First-principles data

At the r2SCAN meta-GGA level, orthorhombic SrMg5Sn3 (Cmcm, #63) shows a shortest Mg–Sn bond length of 2.85 Å, a NN Mg–Mg separation of 3.00 Å and a shortest Sr–Sn bond length of 3.49 Å. At the r2SCAN meta-GGA level, trigonal La3ZnGa2 (P-3m1, #164) shows a number of electrons in occupied 4s states per Ga atom of 1.2, an occupied Ga 4s band center relative to the Fermi level of -5.81 eV, a number of electrons in occupied 4p states per Ga atom of 2.1 and an occupied Ga 4p band center relative to the Fermi level of -1.30 eV. According to HSE06 hybrid DFT, hexagonal TiPtSi (P-62m, #189) has a calculated energy gap of 0.00 eV. According to r2SCAN meta-GGA, SbP3O9 (C2221) has a formation enthalpy of -2.09 eV per atom.